Computed values

MoN2F4 (P-1, no. 2) by r²SCAN+U+rVV10 → bulk over shear modulus 1.98, longitudinal sound speed 3.17 km/s, transverse sound speed 1.74 km/s, mean sound speed 1.94 km/s, Debye temperature 231 K, minimum lattice thermal conductivity 0.59 W/(m K)
BaCaLa2Co (P4/mmm, no. 123) by r²SCAN (remark: metallic, and in good metals electrons carry most of the heat) → bulk over shear modulus 1.50, longitudinal sound speed 2.89 km/s, transverse sound speed 1.72 km/s, mean sound speed 1.90 km/s, Debye temperature 170 K, minimum lattice thermal conductivity 0.32 W/(m K)
Sr2Ag3Zn4Al (P-4m2, no. 115) by r²SCAN (remark: metallic, and in good metals electrons carry most of the heat) → bulk over shear modulus 3.71, longitudinal sound speed 3.60 km/s, transverse sound speed 1.60 km/s, mean sound speed 1.81 km/s, Debye temperature 194 K, minimum lattice thermal conductivity 0.49 W/(m K)
Ni2Pt6Ga (C2/m) by r²SCAN (remark: metallic, and in good metals electrons carry most of the heat) → bulk over shear modulus 2.88, longitudinal sound speed 4.34 km/s, transverse sound speed 2.11 km/s, mean sound speed 2.37 km/s, Debye temperature 291 K, minimum lattice thermal conductivity 0.81 W/(m K)
V3Fe4Zn (R-3m) by r²SCAN (remark: metallic, and in good metals electrons carry most of the heat) → bulk over shear modulus 1.65, longitudinal sound speed 5.64 km/s, transverse sound speed 3.26 km/s, mean sound speed 3.62 km/s, Debye temperature 464 K, minimum lattice thermal conductivity 1.3 W/(m K)
Mn2Si (Immm, no. 71) by r²SCAN (remark: metallic, and in good metals electrons carry most of the heat) → bulk over shear modulus 1.33, longitudinal sound speed 5.45 km/s, transverse sound speed 3.34 km/s, mean sound speed 3.69 km/s, Debye temperature 471 K, minimum lattice thermal conductivity 1.2 W/(m K)
Cu4ScSe4 (I-42m) by r²SCAN (remark: metallic, and in good metals electrons carry most of the heat) → bulk over shear modulus 2.30, longitudinal sound speed 4.38 km/s, transverse sound speed 2.30 km/s, mean sound speed 2.57 km/s, Debye temperature 280 K, minimum lattice thermal conductivity 0.67 W/(m K)
chromium monoboride (Cmcm, no. 63) by r²SCAN (remark: metallic, and in good metals electrons carry most of the heat) → bulk over shear modulus 1.19, longitudinal sound speed 9.79 km/s, transverse sound speed 6.16 km/s, mean sound speed 6.78 km/s, Debye temperature 999 K, minimum lattice thermal conductivity 3.0 W/(m K)
TaRu4Ga3 (I4/mmm, no. 139) by r²SCAN (remark: metallic, and in good metals electrons carry most of the heat) → bulk over shear modulus 2.06, longitudinal sound speed 5.84 km/s, transverse sound speed 3.17 km/s, mean sound speed 3.54 km/s, Debye temperature 437 K, minimum lattice thermal conductivity 1.2 W/(m K)
La2CoCrO6 (P2_1/c, no. 14) by r²SCAN+U → bulk over shear modulus 1.87, longitudinal sound speed 6.62 km/s, transverse sound speed 3.70 km/s, mean sound speed 4.12 km/s, Debye temperature 544 K, minimum lattice thermal conductivity 1.5 W/(m K)
TaGa2 (Cmcm, no. 63) by r²SCAN (remark: metallic, and in good metals electrons carry most of the heat) → bulk over shear modulus 1.56, longitudinal sound speed 5.05 km/s, transverse sound speed 2.97 km/s, mean sound speed 3.29 km/s, Debye temperature 388 K, minimum lattice thermal conductivity 0.96 W/(m K)
KNaReH9 (Pnma, no. 62) by r²SCAN → bulk over shear modulus 1.72, longitudinal sound speed 3.47 km/s, transverse sound speed 1.98 km/s, mean sound speed 2.20 km/s, Debye temperature 302 K, minimum lattice thermal conductivity 0.87 W/(m K)
Y5Fe2Bi (I4/mcm, no. 140) by r²SCAN (remark: metallic, and in good metals electrons carry most of the heat) → bulk over shear modulus 1.71, longitudinal sound speed 4.01 km/s, transverse sound speed 2.30 km/s, mean sound speed 2.56 km/s, Debye temperature 255 K, minimum lattice thermal conductivity 0.54 W/(m K)
CaAuSb (P6_3/mmc, no. 194) by r²SCAN (remark: metallic, and in good metals electrons carry most of the heat) → bulk over shear modulus 2.13, longitudinal sound speed 3.51 km/s, transverse sound speed 1.89 km/s, mean sound speed 2.11 km/s, Debye temperature 213 K, minimum lattice thermal conductivity 0.47 W/(m K)
TaFeRhPt (Pmmm, no. 47) by r²SCAN (remark: metallic, and in good metals electrons carry most of the heat) → bulk over shear modulus 1.87, longitudinal sound speed 5.24 km/s, transverse sound speed 2.93 km/s, mean sound speed 3.26 km/s, Debye temperature 399 K, minimum lattice thermal conductivity 1.0 W/(m K)
SrAgAuZn2 (Imm2, no. 44) by r²SCAN (remark: metallic, and in good metals electrons carry most of the heat) → bulk over shear modulus 4.02, longitudinal sound speed 3.25 km/s, transverse sound speed 1.40 km/s, mean sound speed 1.58 km/s, Debye temperature 170 K, minimum lattice thermal conductivity 0.44 W/(m K)